| crystal | symmetry | functional | volume [Å³ per atom] |
|---|---|---|---|
| Sr2HfO4 | Pbam | DFT-PBEsol | 15 |
| Hf2Ge | I4/mcm | optB88-vdW | 20 |
| Ga₂Cu₂La | I4/mmm | DFT-HSE06 | 19 |
| ordered Mg₀.₅Cd₀.₂₅Zn₀.₂₅Te | Pmm2 | r2SCAN0 | 32 |